the product complex of the vapor-phase ligand redistribution SnCl2 + Al(CH3)3 → Sn(CH3)Cl + Al(CH3)2Cl (singlet) was studied in ωB97X-D3(BJ), where its Al–Cl distance (bond formed in the reaction) equals 2.29 angstrom and its Al-Cl Mayer bond order (bond formed by the reaction) equals 0.64.